## monoclinic ZrO2 (P21/c), Ca on Zr's site next to Ti on Zr's site, charge -1, spin 1/2, about C1 symmetry, nucleus: Zr with 7 O at 1.99 to 2.35 Å, 2.19 Å from the atom with the most spin
r2SCAN on HSE06 geometries results
remark: this charge is never the stable one; the isotropic part is numerically unsure by about 3 MHz; the isotropic part lacks core polarization; in a test radical the isotropic part was over 25% off the all-electron value
isotropic ⁹¹Zr hyperfine coupling a: 10.9 MHz

## HfZrO4 (HZO) (Pc), Ta_Hf-La_Hf pair, polar orthorhombic phase, Hf and Zr in alternate (001) planes, charge +1, spin 1/2, about C1 symmetry, nucleus: Zr with 7 O at 2.03 to 2.29 Å, 4.03 Å from the atom with the most spin
r2SCAN on HSE06 geometries results
remark: a lower, rearranged state exists; the isotropic part is numerically unsure by about 3 MHz; the isotropic part lacks core polarization; in a test radical the isotropic part was over 25% off the all-electron value
isotropic ⁹¹Zr hyperfine coupling a: -11.8 MHz